First-principles data

Ag2IrNiCu2Al2 (P-4m2) by BLYP => calculated E_gap 0.00 eV
InGa2Ge (R-3m) by PBEsol => calculated E_gap 0.00 eV
GaAlAsSb (P3m1) by TPSSh => calculated E_gap 0.95 eV
L12 VRh3, -0.75% uniaxial strain along [111] by r2SCAN => calculated E_gap 0.00 eV